Task: estimate the GFN1-xTB (tight binding) result for GeSi2N4 in Cc (under biaxial strain of -2% in the (001) plane) (remark: doubtful).
Answer: hole effective mass mh* harmonically averaged over directions 2.594 mₑ

Q: What does SCAN give for InGa2AlO6 in R3 (+1% uniaxial strain along [1-100]) (remark: doubtful)?
A: The hole effective mass mh* harmonically averaged over directions is 2.553 mₑ.

Task: estimate the SCAN result for Pb2HfTiO6 in P4/mmm (at 6 GPa).
Answer: hole effective mass mh* harmonically averaged over directions 0.432 mₑ

Task: estimate the DFT-LDA result for Ca2ScVO6 (calcium scandium vanadium oxide) in I4/m (under biaxial strain of -1% in the (001) plane) (remark: doubtful).
Answer: hole effective mass mh* harmonically averaged over directions 0.663 mₑ